{"compound": "GaZn2LaAs", "space_group": "No. 129", "method": "PET-OMat-S (machine-learned potential)", "softest optical mode frequency at q = 0 (negative if unstable) [1/cm]": 36.91}
{"compound": "LiReSbBi", "space_group": "I4/mmm", "method": "MACE-MPA-0 (machine-learned potential)", "softest optical mode frequency at q = 0 (negative if unstable) [1/cm]": -101.3}
{"compound": "CdZnSSe", "space_group": "P3m1", "method": "PBE", "softest optical mode frequency at q = 0 (negative if unstable) [1/cm]": 46.83}
{"compound": "B2NP", "space_group": "Cmm2", "system": "at 4.5 GPa", "method": "GFN1-xTB (tight binding)", "softest optical mode frequency at q = 0 (negative if unstable) [1/cm]": -177.6}
{"compound": "Rb5Cl3Br2", "space_group": "No. 71", "method": "PET-OMat-S (machine-learned potential)", "softest optical mode frequency at q = 0 (negative if unstable) [1/cm]": 35.14}
{"compound": "Mo3Ta3N4", "space_group": "No. 99", "system": "+0.5% uniaxial strain along [110]", "method": "SevenNet-0 (machine-learned potential)", "softest optical mode frequency at q = 0 (negative if unstable) [1/cm]": 28.84}
{"compound": "AsGa2AlN4", "space_group": "No. 111", "method": "PBEsol", "softest optical mode frequency at q = 0 (negative if unstable) [1/cm]": 137.3}
{"compound": "WC-type NbN", "system": "on the lattice of WN", "method": "MACE-MPA-0 (machine-learned potential)", "softest optical mode frequency at q = 0 (negative if unstable) [1/cm]": 584.3}
{"compound": "Zr2Hf3C5", "space_group": "No. 12", "method": "PET-OMat-S (machine-learned potential)", "softest optical mode frequency at q = 0 (negative if unstable) [1/cm]": 125.5}
{"compound": "CsCl-type RuSc", "system": "+2% biaxial strain in the (111) plane", "method": "LDA", "softest optical mode frequency at q = 0 (negative if unstable) [1/cm]": 210.3}
{"compound": "Sn2NiPd", "space_group": "No. 26", "method": "PET-OMat-S (machine-learned potential)", "softest optical mode frequency at q = 0 (negative if unstable) [1/cm]": 74.23}
{"compound": "Pb2SrSi2", "space_group": "No. 164", "method": "MACE-MPA-0 (machine-learned potential)", "softest optical mode frequency at q = 0 (negative if unstable) [1/cm]": 57.33}